Computed values

4H-SiC [P63mc], Mg on Si's site, on the quasi-cubic site of Si, net spin 1 μB at charge -1 and 0 μB at charge -2 by DD-r2SCAN + one-dimensional multiphonon theory with HSE06 coupling (remark: from an extrapolated curve; other routes probably dominate; such values missed their lab check badly, and real capture can be far faster) => direct multiphonon hole capture cross-section at room temperature, charge state -2 8.7e-17 cm²
monoclinic HfO2 [P21/c, monoclinic], pair made of an O vacancy and a F-for-O substitution (VO–FO), first O site 3-coordinate by Hf, mean 2.08 Å, second O site 3-coordinate by Hf, mean 2.08 Å, spin-only moments 0 μB (charge +3) and 1 μB (charge +2) by r2SCAN + one-dimensional multiphonon theory with HSE06 coupling (remark: the pair isn't bound at some charges; from an extrapolated curve; other routes probably dominate; such values missed their lab check badly, and real capture can be far faster) => direct nonradiative multiphonon electron capture cross section at room temperature, initial charge state +3 2.7e-15 cm²
InGaZnO4 (indium gallium zinc oxide) [P2/m, monoclinic], pair made of a H interstitial defect and a Ga vacancy (H(i)–V(Ga)), ordered cation arrangement, net magnetization 1 μB (q = +1), 0 μB (q = 0) by HISS + one-dimensional multiphonon theory with HSE06 coupling (remark: one charge is never the lowest (negative U); from an extrapolated curve; such values missed their lab check badly, and real capture can be far faster) => direct multiphonon hole capture cross-section at room temperature, charge state 0 1.4e-15 cm²
monoclinic ZrO2 [P21/c], interstitial F, net spin 1 μB at charge 0 and 0 μB at charge -1, in a metastable form at charge -1 by DD-r2SCAN + one-dimensional multiphonon theory with HSE06 coupling (remark: the host also self-traps holes; from an extrapolated curve; near or past the s-wave limit, so it only shows fast capture; such values missed their lab check badly, and real capture can be far faster) => direct multiphonon hole capture cross-section at room temperature, charge state -1 3.4e-15 cm²
hexagonal GaN, Mn-for-Ga substitution (MnGa), spin state with total moment 2 μB for defect charge +2 and 3 μB for defect charge +1 by r2SCAN + one-dimensional multiphonon theory with HSE06 coupling (remark: from an extrapolated curve; other routes probably dominate; such values missed their lab check badly, and real capture can be far faster) => direct nonradiative multiphonon electron capture cross section at room temperature, initial charge state +2 4e-22 cm²
β-Si3N4, Rh interstitial defect (Rh(i)), spin state with total moment 1 μB for defect charge -2 and 0 μB for defect charge -3 by HISS + one-dimensional multiphonon theory with HSE06 coupling (remark: one charge is never the lowest (negative U); the same atoms are lower as another defect; the repulsion is overstated; such values missed their lab check badly, and real capture can be far faster) => direct nonradiative multiphonon electron capture cross section at room temperature, initial charge state -2 1.9e-19 cm²
diamond cubic Si, pair made of a substitutional Zn dopant and a substitutional C dopant (ZnSi–CSi), spin state with total moment 1 μB for defect charge -1 and 0 μB for defect charge -2 by HISS + one-dimensional multiphonon theory with HSE06 coupling (remark: from an extrapolated curve; other routes probably dominate; such values missed their lab check badly, and real capture can be far faster) => direct multiphonon hole capture cross-section at room temperature, charge state -2 1.6e-20 cm²
w-AlN, Al vacancy (VAl), spin state with total moment 2 μB for defect charge +1 and 3 μB for defect charge 0 by HISS + one-dimensional multiphonon theory with HSE06 coupling (remark: may be a broken-symmetry spin state; such values missed their lab check badly, and real capture can be far faster) => direct multiphonon hole capture cross-section at room temperature, charge state 0 9.2e-17 cm²
α-Al2O3 [R-3c, rhombohedral], Fe-for-Al substitution (FeAl), spin state with total moment 3 μB for defect charge +2 and 2 μB for defect charge +1 by r2SCAN + one-dimensional multiphonon theory with HSE06 coupling (remark: such values missed their lab check badly, and real capture can be far faster) => direct multiphonon hole capture cross-section at room temperature, charge state +1 5e-20 cm²